{"compound": "Si2(a) → 2 Si(a) over Mo(321)", "method": "rev-vdW-DF2", "stretched Si–Si distance of the dissociating bond in the transition state [Å]": 3.84, "abs(ν_imag) at the TS, rigid slab [cm-1]": 90, "Q_ads^TS (Bader, net) [e]": -0.75, "zero-point vibrational energy correction to the forward reaction barrier [eV]": -0.01}
{"compound": "the reaction SiH3SiH2SiH2* → SiH3SiH2* + SiH2* on Si/Ti-terminated C54-TiSi2(131) (axes a < b < c)", "method": "rev-vdW-DF2", "remark": "the barrier may be too low, as DFT didn't follow the whole path", "stretched Si–Si distance of the dissociating bond in the transition state [Å]": 3.15, "abs(ν_imag) at the TS, rigid slab [cm-1]": 63, "Q_ads^TS (Bader, net) [e]": -0.60, "zero-point vibrational energy correction to the forward reaction barrier [eV]": 0.01}
{"compound": "dissociation of adsorbed Si2H6 into 2 adsorbed SiH3 on the Si-terminated Mo5Si3(110) surface", "method": "rev-vdW-DF2", "remark": "it probably has a faster way to split; a reactant or product has no intact minimum", "stretched Si–Si distance of the dissociating bond in the transition state [Å]": 3.09, "abs(ν_imag) at the TS, rigid slab [cm-1]": 151, "Q_ads^TS (Bader, net) [e]": -0.46}
{"compound": "surface reaction SiH3SiH2SiH2_ads → SiH3SiH2_ads + SiH2_ads on Mo3Si(110), Si termination", "method": "rev-vdW-DF2", "remark": "further bonds break past the saddle", "stretched Si–Si distance of the dissociating bond in the transition state [Å]": 2.68, "abs(ν_imag) at the TS, rigid slab [cm-1]": 70, "Q_ads^TS (Bader, net) [e]": -0.57, "zero-point vibrational energy correction to the forward reaction barrier [eV]": -0.06}
{"compound": "the reaction SiH2SiH2* → 2 SiH2* on Si-terminated TaSi2(10-12)", "method": "rev-vdW-DF2", "stretched Si–Si distance of the dissociating bond in the transition state [Å]": 2.95, "abs(ν_imag) at the TS, rigid slab [cm-1]": 60, "Q_ads^TS (Bader, net) [e]": -0.56, "zero-point vibrational energy correction to the forward reaction barrier [eV]": 0.00}